Simulation summary

Q: What does PET-OMAD-S (machine-learned potential) give for orthorhombic LaCuIn<sub>3</sub> (space group No. 42)?
A: The bulk modulus B is 65 GPa.

Task: estimate the MACE-MPA-0 (machine-learned potential) result for PdNi6 (space group R-3m).
Answer: bulk modulus B 206 GPa

Task: estimate the PET-MAD-S 1.6 (machine-learned potential) result for Tl2SeI4 (space group I4/mmm).
Answer: bulk modulus B 12 GPa

Task: estimate the PET-MAD-S 1.6 (machine-learned potential) result for tetragonal CsKPdH<sub>4</sub> (space group No. 119).
Answer: bulk modulus B 14 GPa

Q: What does GGA-PBEsol give for cubic PtSbAs (space group No. 198)?
A: The bulk modulus B is 136 GPa.

Q: What does PET-OMat-S (machine-learned potential) give for Ca2CoWO6 (space group Fm-3m)?
A: The bulk modulus B is 149 GPa.

Task: estimate the r²SCAN result for tetragonal Co<sub>2</sub>FeAl (space group No. 139).
Answer: bulk modulus B 203 GPa

Q: What does SevenNet-0+D3(BJ) (machine-learned potential) give for orthorhombic CaHfBr<sub>6</sub> (space group No. 51)?
A: The bulk modulus B is 24 GPa.

Task: estimate the PET-OMat-S (machine-learned potential) result for cubic V<sub>2</sub>Al<sub>3</sub> (space group No. 213).
Answer: bulk modulus B 127 GPa

Task: estimate the PET-OMat-S+D3(BJ) (machine-learned potential) result for Na2PtS2 (space group Immm).
Answer: bulk modulus B 50 GPa

Task: estimate the MACE-MPA-0 (machine-learned potential) result for monoclinic Sr<sub>2</sub>Ag<sub>2</sub>Zn (space group No. 12).
Answer: bulk modulus B 29 GPa

Task: estimate the GGA-PBEsol result for tetragonal MgCd<sub>4</sub>O<sub>5</sub> (space group No. 87).
Answer: bulk modulus B 146 GPa

Task: estimate the GGA-PBEsol result for tetragonal Co<sub>5</sub>InAl<sub>4</sub> (space group No. 123).
Answer: bulk modulus B 183 GPa

Q: What does PET-MAD-S 1.6 (machine-learned potential) give for orthorhombic Na<sub>4</sub>LiI<sub>5</sub> (space group No. 71)?
A: The bulk modulus B is 19 GPa.

Q: What does GGA-PBEsol give for tetragonal Ti<sub>3</sub>Mo<sub>2</sub>Al (space group No. 123)?
A: The bulk modulus B is 154 GPa.

Task: estimate the MACE-MPA-0+D3(BJ) (machine-learned potential) result for monoclinic MgZnGeSiO<sub>6</sub> (space group No. 9).
Answer: bulk modulus B 69 GPa

Task: estimate the GGA-PBEsol result for VGaO3 (space group Cmcm) (remark: not the ground state).
Answer: bulk modulus B 206 GPa

Task: estimate the GGA-PBEsol result for hexagonal PdWP<sub>2</sub> (space group No. 194).
Answer: bulk modulus B 201 GPa

Q: What does PET-OMat-S (machine-learned potential) give for orthorhombic BaEuH<sub>2</sub>Cl<sub>2</sub> (space group No. 74)?
A: The bulk modulus B is 35 GPa.

Q: What does GGA-PBEsol give for Au5Ga2Pb2 (space group C2/m)?
A: The bulk modulus B is 86 GPa.

Task: estimate the MEAM (force field) result for L12 CrNi3 (space group Pm-3m).
Answer: bulk modulus B 189 GPa

Q: What does PET-OMat-S (machine-learned potential) give for monoclinic Ca<sub>3</sub>PdNi (space group No. 11)?
A: The bulk modulus B is 37 GPa.

Task: estimate the GGA-PBEsol result for hexagonal Ca<sub>2</sub>VIr<sub>3</sub> (space group No. 194).
Answer: bulk modulus B 163 GPa

Task: estimate the rVV10 result for trigonal In<sub>7</sub>GaSe<sub>5</sub>S<sub>3</sub> (space group No. 156).
Answer: bulk modulus B 29 GPa